- wurtzite AlN (P63mc), interstitial W, neutral: r²SCAN distance from W to N (the 3 nearest N) 2.21 Å, stretching force constant between W and N (the 3 nearest N) 13.3 eV/Å², distance from W to Al (the 3 nearest Al) 2.30 Å, stretching force constant between W and Al (the 3 nearest Al) 15.6 eV/Å², distance from W to N (the 4th to 6th nearest N) 2.32 Å, stretching force constant between W and N (the 4th to 6th nearest N) 5.9 eV/Å²